Computed values

Calculations on the band of the bend of NH bonded to Al and Hf (the higher in wavenumber of 2 such; one mode per cell) at the reacting site after the step N-H* + HfCl4 → N-HfCl3* + HCl on AlN(10-10), with one NH2 on each top Al and one H on each top N (0.9 nm² cell) with HSE06-D3(BJ) (remark: the product may have lower forms) yield a harmonic frequency of 995 1/cm.
With hybrid DFT (HSE06), we obtain for IrTiSi (Pnma) (r²SCAN geometry, b < a < c setting) a resistivity–mean free path product for transport along a, constant-λ approximation of 26.0 ×10⁻¹⁶ Ω m², a ρ₀λ product along b (constant mean free path approximation) of 16.6 ×10⁻¹⁶ Ω m², a (ρ₀λ)_c, constant mean free path of 15.3 ×10⁻¹⁶ Ω m² and a ρ·λ (constant-MFP model, with ρ taken as 3/Tr σ) of 18.3 ×10⁻¹⁶ Ω m².
With RPBE//rev-vdW-DF2, we obtain for the dissociation of adsorbed PH3 into adsorbed PH2 and H on Rh(111) (remark: not checked against measurements) a reaction energy E_rxn, non-interacting separate adsorbates of -0.67 eV.
Calculations on an ordered monolayer of the phosphonic acid C8H19O3P (R-PO(OH)2 → RPO3H* + H*, R = octyl, H* on a surface anion) on clean monoclinic HfO2(-111) with r2SCAN+rVV10 on rev-vdW-DF2 geometries (remark: not checked against measurements; a small difference, which magnifies errors; at one density or more, a proton has passed between the heads, so the equation gives their average form; at one density or more, protons moved, so the layer isn't quite the equation's product) yield an incremental reaction energy per added molecule (2.29 → 4.58 nm⁻², negative if exothermic) of -2.5 eV.
Calculations on Ag in solid solution in TaSi2 (P6222) (element-rich limits at μi = μi(pure element) or where a vacancy formation energy reaches zero, other compounds neglected) with RPBE on r2SCAN geometries (remark: not checked against measurements) yield a Q_int (equilibrium, Ta-rich, from the most stable site) of 4.93 eV and a Q_int (equilibrium, Si-rich, from the most stable site) of 4.26 eV.
With r2SCAN-D4//ωB97X-D3(BJ), we obtain for the electron-impact fragmentation of AlHCl gas into the cation AlH⁺ and the atomic anion Cl⁻ (remark: not checked against measurements) a thermodynamic energy threshold E_thr at 0 K of 8.43 eV.
Calculations on the surface reaction SiF2_ads → SiF_ads + F_ads on Ti5Si3(0001), Si/Ti termination with rev-vdW-DF2 (remark: not checked against measurements; the program warned about an electronic state) yield a reaction energy E_rxn, non-interacting separate adsorbates of -0.64 eV.
With HSE06 ΔSCF on r2SCAN+rVV10 geometries, we obtain for a surface Ga atom (bonded to 3 O, and to O of the adsorbate; 1.2 Å below the adsorbate-free surface's top heavy atom) beside intact adsorbed AlMe2(OiPr) on non-crystalline InGaZnO4 carrying 6.9 OH per nm² of surface (adsorption density 0.86 nm⁻²) (remark: its lab check passed, but had no case like this; one small patch, and a learned potential made the glass; the surface is metastable, as it has a lower form; a bond of the surface opens) a XPS chemical shift of Ga 2p3/2 from the substrate component of 0.63 eV.
Calculations on gaseous AlBr3⁻ (doublet, anion of: aluminium tribromide) with ωB97X-D3(BJ) yield a zero-point energy of 0.083 eV.
Calculations on the reaction CH3C(CH2)CH2* → CH3C(CH)CH2* + H* on Mo(321) with optB88-vdW//rev-vdW-DF2 (remark: the same calculation in rev-vdW-DF2 missed its lab check) yield a barrier height from the adsorbed reactant to the transition state of 0.97 eV.
Calculations on Si(NCO)⁻ formation by electron attachment to gas-phase SiCl(NCO) with loss of a neutral chlorine atom with CCSD(T)//ωB97X-D3(BJ) (remark: not checked against measurements) yield a thermodynamic energy threshold E_thr at 0 K of 3.12 eV.
Calculations on a surface Ir atom (bonded to O and 9 Ir, and to O of the adsorbate; 1.1 Å below the adsorbate-free surface's top heavy atom; one of 2 alike) beside intact adsorbed O3 on Ir(111), with a quarter layer of O in fcc hollows (2×2) (coverage 0.98 per nm²) with r2SCAN on r2SCAN+rVV10 geometries (remark: at best metastable, as a reacted form is lower) yield a ground-state partial charge on Ir from Bader analysis of 0.40 e and a QTAIM charge of Ir in the presence of the core hole, including the hole's charge of 0.22 e.